Computed values

Compound & Symmetry & Method & Computed band gap [eV] \\
\hline
PtK2ICl3 & Amm2, orthorhombic & r2SCAN+rVV10 & 1.39 \\
LaSb5O12 & R-3m, rhombohedral & GW (G0W0 from r2SCAN) & 5.50 \\